{"compound": "Na2 O4 Si1 Zn1", "space_group": "No. 7", "method": "r2SCAN", "powder d [pm/V]": 0.23, "largest d with pump and harmonic polarised alike [pm/V]": 0.37, "Miller ratio [pm/V]": 0.053}
{"compound": "Na2CdPaS4", "space_group": "P2/m", "method": "r2SCAN", "energy of formation [eV per atom]": -1.48}
{"compound": "Cu9 Mg2 Y1", "space_group": "No. 194", "method": "r2SCAN", "lowest plasmon [eV]": 9.82}
{"compound": "Ba3 Se7 Th1", "space_group": "No. 44", "system": "structure relaxed with r2SCAN+rVV10", "method": "G0W0 and the Wannier-Mott model, for the lowest exciton, which may be dark or indirect", "remark": "with the binding by the Wannier–Mott model", "computed optical gap [eV]": 2.14}
{"compound": "Cu1 Ga3 K2 Se6", "space_group": "No. 15", "system": "structure relaxed with r2SCAN+rVV10", "method": "G0W0@HSE06", "computed band gap [eV]": 3.07}
{"compound": "C12H8Br2CoN4", "space_group": "No. 58", "method": "r2SCAN+rVV10 shifted to the HSE06 gap", "onset of direct absorption at 10 per μm [eV]": 3.28}
{"compound": "L10 CuAu", "space_group": "P4/mmm", "method": "r2SCAN", "quadrupole coupling size (Au) [MHz]": 83.0, "highest NQR line (Au) [MHz]": 41.5}
{"compound": "Ca1 Ir1 O6 Zn2", "space_group": "No. 15", "method": "r2SCAN with spin–orbit coupling", "orbital moments (spins along [0.95 0 1], Ir) [μB]": -0.016, "orbital moments (spins along b, Ir) [μB]": -0.024}
{"compound": "Cr2CoNi6", "space_group": "Fmmm", "method": "r2SCAN with spin–orbit coupling", "orbital moments (spins along c, Cr) [μB]": -0.007, "orbital moments (spins along a, Cr) [μB]": 0.002}
{"compound": "SbO2F", "space_group": "Cc", "system": "F on O's site, site 4a at 0.07 0.08 0.75", "method": "DD-RSH-CAM", "remark": "further charges may be stable", "transition level above valence band (+1/0) [eV]": 4.89, "transition level below conduction band (+1/0) [eV]": 0.05, "transition level above valence band (0/-1) [eV]": 4.94, "transition level below conduction band (0/-1) [eV]": 0.00}
{"compound": "In1 P1", "system": "O_P center", "method": "HSE06", "zero phonon line (hole capture at charge 0) [eV]": 1.08, "relaxation energy (hole capture at charge 0) [eV]": 0.16, "mean phonon energy (hole capture at charge 0) [meV]": 26, "emission peak if radiative (hole capture at charge 0) [eV]": 0.92, "emission width at 300 K (hole capture at charge 0) [eV]": 0.22}
{"compound": "Gd1 Hg3", "space_group": "No. 194", "method": "r2SCAN", "field gradient Vzz (Hg) [×10²¹ V/m²]": -12.9, "field gradient's asymmetry (Hg)": 0.97}
{"compound": "As3 Hf2 Na1 O12", "space_group": "No. 167", "system": "Na_Hf center, under the most favorable growth conditions for the defect", "method": "r2SCAN with HSE06 band edges", "formation energy with Fermi level at valence band top (charge -1) [eV]": 8.02, "formation energy with Fermi level at valence band top (charge -2) [eV]": 10.02, "formation energy with Fermi level at valence band top (charge -3) [eV]": 12.23}
{"compound": "Ga2 In1 N3", "space_group": "No. 36", "system": "Mg_In center, atomic chemical potentials pinned by the products of host decomposition", "method": "r2SCAN with HSE06 band edges", "formation energy with Fermi level in mid gap [eV]": 0.88}
{"compound": "ordered Hf0.25Zr0.75O2", "space_group": "No. 1", "system": "Zr_Hf center, under the most favorable growth conditions for the defect", "method": "r2SCAN with HSE06 band edges", "remark": "further charges may be stable", "formation energy with Fermi level at valence band top (charge +2) [eV]": -1.13, "formation energy with Fermi level at valence band top (charge 0) [eV]": -0.01}
{"compound": "Ir4 Na1 P12", "space_group": "No. 204", "system": "193Ir Mössbauer effect", "method": "r2SCAN", "quadrupole splitting (Ir) [mm/s]": -0.41, "field gradient Vzz (Ir) [×10²¹ V/m²]": -2.66, "field gradient's asymmetry (Ir)": 0.00}